Calculated properties

HSE03+SOC run on Al₈Ni₃Rh₃Ru₂ [P4/mmm], P4/mmm ordering, 67% unlike pairs (remark: doubtful: it includes the strain energy of another functional's geometry) finished: ΔE relative to the P4/mmm ordered structure (50% unlike pairs) = 17.19 meV per atom